DFT results

In2TaW3O12 in Pn-3m, no. 224
functional: r2SCAN+rVV10
ratio of the two largest principal plasma energies (smaller/larger): 1
fraction of incident solar radiation absorbed by a flat surface: 57 %
visible light transmittance of a film 200 nm thick: 2 %
localized surface plasmon resonance quality factor −ε1/ε2 at 555 nm: 0.00
reflectivity at 555 nm: 21 %
reflectivity difference ΔR between polarisations at λ = 555 nm: 0 points

Li3Y4MgSn4Bi4 in P-4m2, no. 115
functional: r2SCAN+rVV10
ratio of the two largest principal plasma energies (smaller/larger): 1
fraction of incident solar radiation absorbed by a flat surface: 51 %
visible light transmittance of a film 10 nm thick: 37 %
localized surface plasmon resonance quality factor −ε1/ε2 at 1550 nm: 1.01
reflectivity at 1550 nm: 70 %
reflectivity difference ΔR between polarisations at λ = 1550 nm: 41 points

WC-type RuB
functional: r²SCAN
ratio of the two largest principal plasma energies (smaller/larger): 1
fraction of incident solar radiation absorbed by a flat surface: 48 %
visible light transmittance of a film 10 nm thick: 31 %
localized surface plasmon resonance quality factor −ε1/ε2 at 633 nm: 0.00
reflectivity at 633 nm: 48 %
reflectivity difference ΔR between polarisations at λ = 633 nm: 2 points

bcc W
functional: r²SCAN
ratio of the two largest principal plasma energies (smaller/larger): 1
fraction of incident solar radiation absorbed by a flat surface: 39 %
visible light transmittance of a film 200 nm thick: 0.00 %
localized surface plasmon resonance quality factor −ε1/ε2 at 555 nm: 0.00
reflectivity at 555 nm: 56 %
reflectivity difference ΔR between polarisations at λ = 555 nm: 0 points

DyNi4In in F-43m, no. 216
functional: r²SCAN
ratio of the two largest principal plasma energies (smaller/larger): 1
fraction of incident solar radiation absorbed by a flat surface: 39 %
visible light transmittance of a film 10 nm thick: 33 %
localized surface plasmon resonance quality factor −ε1/ε2 at 633 nm: 0.51
reflectivity at 633 nm: 58 %
reflectivity difference ΔR between polarisations at λ = 633 nm: 0 points

ZnAl5 in P63/mmc, no. 194
functional: r²SCAN
ratio of the two largest principal plasma energies (smaller/larger): 0.97
fraction of incident solar radiation absorbed by a flat surface: 10 %
visible light transmittance of a film 10 nm thick: 8 %
localized surface plasmon resonance quality factor −ε1/ε2 at 633 nm: 2.14
reflectivity at 633 nm: 90 %
reflectivity difference ΔR between polarisations at λ = 633 nm: 1 points

Ca2Lu3Zn2N5 in I4/mmm
functional: r²SCAN
ratio of the two largest principal plasma energies (smaller/larger): 1
fraction of incident solar radiation absorbed by a flat surface: 65 %
visible light transmittance of a film 10 nm thick: 64 %
localized surface plasmon resonance quality factor −ε1/ε2 at 633 nm: 0.00
reflectivity at 633 nm: 18 %
reflectivity difference ΔR between polarisations at λ = 633 nm: 2 points

Li2B in R3m, no. 160
functional: r2SCAN+rVV10
ratio of the two largest principal plasma energies (smaller/larger): 1
fraction of incident solar radiation absorbed by a flat surface: 25 %
visible light transmittance of a film 10 nm thick: 68 %
localized surface plasmon resonance quality factor −ε1/ε2 at 633 nm: 2.97
reflectivity at 633 nm: 84 %
reflectivity difference ΔR between polarisations at λ = 633 nm: 1 points

BaAg3 in Pmma, no. 51
functional: r²SCAN
ratio of the two largest principal plasma energies (smaller/larger): 0.81
fraction of incident solar radiation absorbed by a flat surface: 33 %
localized surface plasmon resonance quality factor −ε1/ε2 at 1064 nm: 0.53
reflectivity at 1064 nm: 72 %
reflectivity difference ΔR between polarisations at λ = 1064 nm: 10 points

Co3GeSi5 in P4/nmm, no. 129
functional: r²SCAN
ratio of the two largest principal plasma energies (smaller/larger): 1
fraction of incident solar radiation absorbed by a flat surface: 43 %
visible light transmittance of a film 10 nm thick: 52 %
localized surface plasmon resonance quality factor −ε1/ε2 at 555 nm: 0.00
reflectivity at 555 nm: 28 %
reflectivity difference ΔR between polarisations at λ = 555 nm: 1 points

K4AuO in Cmcm, no. 63
functional: r²SCAN
ratio of the two largest principal plasma energies (smaller/larger): 0.74
fraction of incident solar radiation absorbed by a flat surface: 78 %
localized surface plasmon resonance quality factor −ε1/ε2 at 1550 nm: 0.44
reflectivity at 1550 nm: 54 %
reflectivity difference ΔR between polarisations at λ = 1550 nm: 27 points

Ca2Y6SbSe7 in R-3m, no. 166
functional: r²SCAN
ratio of the two largest principal plasma energies (smaller/larger): 1
fraction of incident solar radiation absorbed by a flat surface: 52 %
visible light transmittance of a film 200 nm thick: 1 %
localized surface plasmon resonance quality factor −ε1/ε2 at 555 nm: 0.00
reflectivity at 555 nm: 20 %
reflectivity difference ΔR between polarisations at λ = 555 nm: 13 points

YCu3Ga2 in P6/mmm, no. 191
functional: r²SCAN
ratio of the two largest principal plasma energies (smaller/larger): 0.86
fraction of incident solar radiation absorbed by a flat surface: 39 %
visible light transmittance of a film 10 nm thick: 34 %
localized surface plasmon resonance quality factor −ε1/ε2 at 633 nm: 0.27
reflectivity at 633 nm: 56 %
reflectivity difference ΔR between polarisations at λ = 633 nm: 10 points

Pt3S4 in Fmmm, no. 69
functional: r2SCAN+rVV10
ratio of the two largest principal plasma energies (smaller/larger): 0.96
fraction of incident solar radiation absorbed by a flat surface: 68 %
visible light transmittance of a film 10 nm thick: 53 %
localized surface plasmon resonance quality factor −ε1/ε2 at 633 nm: 0.00
reflectivity at 633 nm: 28 %
reflectivity difference ΔR between polarisations at λ = 633 nm: 12 points

Ca4Pd in I4/mmm, no. 139
functional: r²SCAN
ratio of the two largest principal plasma energies (smaller/larger): 1
fraction of incident solar radiation absorbed by a flat surface: 31 %
visible light transmittance of a film 10 nm thick: 59 %
localized surface plasmon resonance quality factor −ε1/ε2 at 633 nm: 1.61
reflectivity at 633 nm: 74 %
reflectivity difference ΔR between polarisations at λ = 633 nm: 2 points

LiCa2Ge6 in Amm2
functional: r²SCAN
ratio of the two largest principal plasma energies (smaller/larger): 0.94
fraction of incident solar radiation absorbed by a flat surface: 33 %
visible light transmittance of a film 10 nm thick: 32 %
localized surface plasmon resonance quality factor −ε1/ε2 at 633 nm: 0.44
reflectivity at 633 nm: 67 %
reflectivity difference ΔR between polarisations at λ = 633 nm: 37 points

LiY2MgSn2Bi2 in P-4m2
functional: r2SCAN+rVV10
ratio of the two largest principal plasma energies (smaller/larger): 1
fraction of incident solar radiation absorbed by a flat surface: 52 %
visible light transmittance of a film 10 nm thick: 31 %
localized surface plasmon resonance quality factor −ε1/ε2 at 1550 nm: 0.81
reflectivity at 1550 nm: 69 %
reflectivity difference ΔR between polarisations at λ = 1550 nm: 40 points

Y2C3 in I-43d, no. 220
functional: r²SCAN
remark: only rough, in a semimetal
ratio of the two largest principal plasma energies (smaller/larger): 1

delta′-LiAl3
functional: r²SCAN
ratio of the two largest principal plasma energies (smaller/larger): 1
fraction of incident solar radiation absorbed by a flat surface: 21 %
visible light transmittance of a film 10 nm thick: 9 %
localized surface plasmon resonance quality factor −ε1/ε2 at 350 nm: 2.14
reflectivity at 350 nm: 82 %
reflectivity difference ΔR between polarisations at λ = 350 nm: 0 points

Li3Pd in Fm-3m, no. 225
functional: r²SCAN
ratio of the two largest principal plasma energies (smaller/larger): 1
fraction of incident solar radiation absorbed by a flat surface: 28 %
visible light transmittance of a film 10 nm thick: 43 %
localized surface plasmon resonance quality factor −ε1/ε2 at 633 nm: 1.22
reflectivity at 633 nm: 71 %
reflectivity difference ΔR between polarisations at λ = 633 nm: 0 points

Co25Ni4 in I-43m, no. 217
functional: r²SCAN
ratio of the two largest principal plasma energies (smaller/larger): 1
fraction of incident solar radiation absorbed by a flat surface: 33 %
visible light transmittance of a film 200 nm thick: 0.00 %
localized surface plasmon resonance quality factor −ε1/ε2 at 555 nm: 0.06
reflectivity at 555 nm: 56 %
reflectivity difference ΔR between polarisations at λ = 555 nm: 0 points

Sc4As3Te in Cmmm, no. 65
functional: r2SCAN+rVV10
ratio of the two largest principal plasma energies (smaller/larger): 0.95
fraction of incident solar radiation absorbed by a flat surface: 61 %
visible light transmittance of a film 10 nm thick: 38 %
localized surface plasmon resonance quality factor −ε1/ε2 at 1064 nm: 0.00
reflectivity at 1064 nm: 33 %
reflectivity difference ΔR between polarisations at λ = 1064 nm: 3 points

Cs2Au3 in Immm, no. 71
functional: r²SCAN
ratio of the two largest principal plasma energies (smaller/larger): 0.95
fraction of incident solar radiation absorbed by a flat surface: 62 %
localized surface plasmon resonance quality factor −ε1/ε2 at 1550 nm: 1.30
reflectivity at 1550 nm: 59 %
reflectivity difference ΔR between polarisations at λ = 1550 nm: 68 points

Zr6N7 in R-3, no. 148
functional: r²SCAN
ratio of the two largest principal plasma energies (smaller/larger): 0.97
fraction of incident solar radiation absorbed by a flat surface: 50 %
visible light transmittance of a film 200 nm thick: 3 %
localized surface plasmon resonance quality factor −ε1/ε2 at 555 nm: 0.00
reflectivity at 555 nm: 12 %
reflectivity difference ΔR between polarisations at λ = 555 nm: 6 points

K2HfTe2Cl in P-3m1, no. 164
functional: r2SCAN+rVV10
ratio of the two largest principal plasma energies (smaller/larger): 1
fraction of incident solar radiation absorbed by a flat surface: 73 %
visible light transmittance of a film 200 nm thick: 5 %
localized surface plasmon resonance quality factor −ε1/ε2 at 555 nm: 0.00
reflectivity at 555 nm: 21 %
reflectivity difference ΔR between polarisations at λ = 555 nm: 2 points

Li2PtIn in F-43m
functional: r²SCAN
ratio of the two largest principal plasma energies (smaller/larger): 1
fraction of incident solar radiation absorbed by a flat surface: 22 %
visible light transmittance of a film 10 nm thick: 50 %
localized surface plasmon resonance quality factor −ε1/ε2 at 633 nm: 2.26
reflectivity at 633 nm: 81 %
reflectivity difference ΔR between polarisations at λ = 633 nm: 0 points

BaPd2Al2 in I4/mmm, no. 139
functional: r²SCAN
ratio of the two largest principal plasma energies (smaller/larger): 1
fraction of incident solar radiation absorbed by a flat surface: 30 %
visible light transmittance of a film 10 nm thick: 51 %
localized surface plasmon resonance quality factor −ε1/ε2 at 633 nm: 1.25
reflectivity at 633 nm: 73 %
reflectivity difference ΔR between polarisations at λ = 633 nm: 8 points

LiMg2Ga4 in I4/mmm, no. 139
functional: r²SCAN
ratio of the two largest principal plasma energies (smaller/larger): 1
fraction of incident solar radiation absorbed by a flat surface: 16 %
visible light transmittance of a film 10 nm thick: 15 %
localized surface plasmon resonance quality factor −ε1/ε2 at 300 nm: 2.16
reflectivity at 300 nm: 78 %
reflectivity difference ΔR between polarisations at λ = 300 nm: 3 points

CrB4 in Pnnm, no. 58
functional: r²SCAN
ratio of the two largest principal plasma energies (smaller/larger): 0.81
fraction of incident solar radiation absorbed by a flat surface: 53 %
visible light transmittance of a film 10 nm thick: 26 %
localized surface plasmon resonance quality factor −ε1/ε2 at 350 nm: 0.00
reflectivity at 350 nm: 43 %
reflectivity difference ΔR between polarisations at λ = 350 nm: 18 points

Bi3Se4 in R-3m
functional: r²SCAN
ratio of the two largest principal plasma energies (smaller/larger): 1
fraction of incident solar radiation absorbed by a flat surface: 48 %
visible light transmittance of a film 10 nm thick: 13 %
localized surface plasmon resonance quality factor −ε1/ε2 at 633 nm: 0.00
reflectivity at 633 nm: 50 %
reflectivity difference ΔR between polarisations at λ = 633 nm: 6 points

Li4ScZn12Al12 in I-43m
functional: r²SCAN
ratio of the two largest principal plasma energies (smaller/larger): 1
fraction of incident solar radiation absorbed by a flat surface: 27 %
visible light transmittance of a film 10 nm thick: 9 %
localized surface plasmon resonance quality factor −ε1/ε2 at 250 nm: 2.60
reflectivity at 250 nm: 80 %
reflectivity difference ΔR between polarisations at λ = 250 nm: 0 points

SbAs2Se6 in C2/c, no. 15
functional: r2SCAN+rVV10
ratio of the two largest principal plasma energies (smaller/larger): 0.56
fraction of incident solar radiation absorbed by a flat surface: 55 %
visible light transmittance of a film 200 nm thick: 0.00 %
localized surface plasmon resonance quality factor −ε1/ε2 at 555 nm: 0.00
reflectivity at 555 nm: 49 %
reflectivity difference ΔR between polarisations at λ = 555 nm: 10 points